DFT results

According to DFT-PBE, Co3Fe4Pd (Im-3m) has a density of states within about 0.2 eV of the Fermi level of 1.011 states/eV per atom, a spin polarisation near the Fermi level of -70.70 % and a largest spin moment on one atom of 2.757 μB. At the DFT-PBEsol level, LiScTe2 (R-3m) shows a hole mass (harmonic mean over directions) of 0.262 m_e. At the vdW-DF-cx level, GeSb2Se2Te2 (R3m) (remark: doubtful: the gap is so narrow that the bands may be crossed or inverted) shows a calculated smallest direct gap of 0.101 eV. According to PET-OMAD-S (machine-learned potential), Hf2MoN3 (P-3m1) ((0001) in-plane biaxial strain of +1.2%) has an energy relative to the unstrained cell of 4.941 meV/atom and a mean in-plane stress, positive in tension of 5.914 GPa. According to DFT (r2SCAN), Al3Ni2 (R-3m) has an energy of formation of -0.11 eV/atom. As measured, Al3Ni2 (δ, P-3m1) has a formation enthalpy of -282.6 kJ/mol. According to DFT (LDA), BaPb3 (R-3m) ([0001]–[11-20] shear strain: +2.25%) has a density of states within about 0.4 eV of the Fermi level of 0.513 states/eV per atom. According to DFT-PBEsol, CNb3P3Ta (R3m) (remark: doubtful: it includes the strain energy of another functional's geometry) has an energy of formation of -0.67 eV/atom. According to DFT (r2SCAN), GeHf2Si (Pmmm) has an energy of formation of -0.46 eV/atom.